First-principles data

A Zr substitutional on Si in alpha-quartz silica (No. 154) (charge -1, spin 1/2, about C2 symmetry, nucleus: O with 1 Si at 1.58 Å and 1 Zr at 2.00 Å, 2.0 Å from the atom with the most spin, mean of 2 alike) was studied in DD-PBE0 on HSE06 geometries (remark: a lower, rearranged state exists), where its isotropic ¹⁷O hyperfine coupling a equals -0.76 MHz, its axial ¹⁷O hyperfine coupling b (A∥ = a + 2b) equals -4.17 MHz, its quadrupole coupling eQVzz/h of ¹⁷O equals -2.58 MHz and its net spin on the atom (in its Voronoi cell) equals 0.051 electrons.